{"compound": "MoSeS", "space_group": "P-3m1", "system": "neutral Mo vacancy (next to 6 Se), 36-atom cell", "method": "rev-vdW-DF2", "remark": "doubtful", "cell spin magnetic moment [μ_B]": 0.138, "maximum atom-resolved spin moment [μ_B]": 0.015}
{"compound": "Se4SnZr", "system": "freestanding sheet", "method": "PBE", "work function φ [eV]": 5.8}